Calculated properties

| Formula | Symmetry | System | Method | Remark | Result |
|---|---|---|---|---|---|
| the gas-phase abstraction Cu(Me-amd) + CH3 → Cu(CH3NC(CH2)NCH3) + CH4 | - | Me-amd: N,N'-dimethylacetamidinate | PW6B95-D3(BJ)//ωB97X-D3(BJ) | the same calculation in ωB97M-V missed its lab check on activation energies | enthalpy of activation at 298 K (doublet pathway, from separated reactants) 32.5 kJ mol⁻¹ |
| elementary step SiH3N(CH3)2* → SiH2N(CH3)2* + H* on the Ni/Si-terminated NiSi(111) surface precovered by 0.6 iPr-dad nm⁻² | - | 1.54 nm² cell, iPr-dad: 1,4-diisopropyl-1,4-diazabutadiene | rev-vdW-DF2 | this method missed its lab check on clean surfaces' barriers | ETS − E(gas-phase reactant) -1.22 eV |
| monoclinic hafnium oxide | P21/c, No. 14 | Y–S complex (Y_Hf–S_O), charge 0, spin 1/2, on the O site with 3 Hf at a mean 2.08 Å, about C1 symmetry, nucleus: O with 3 Hf at 2.06 to 2.24 Å and 1 S at 2.35 Å, 2.35 Å from the atom with the most spin | HSE | this charge is never the stable one | l = 1 component of the spin population in the atom's PAW sphere 0.242 electrons |
| trimolybdenum silicide | Pm-3n, No. 223 | Cr3Si-type structure, in tension along [100], other stresses relaxed | r²SCAN | past the first instability in r2SCAN | true axial stress σt under 35% tensile strain 39.7 GPa; true axial stress σt under 37.5% tensile strain 39.1 GPa |